DFT results

Formula & System & Method & Average electron effective mass [m₀] \\
\hline
PbSnO$_2$ & two-dimensional crystal, +2% uniaxial strain in its plane, at right angles to a shortest lattice vector, other dimensions held & MS2 & 0.48 \\